Sc4GeO8 [No. 12] by PBEsol → V/N 11.8 Å³/atom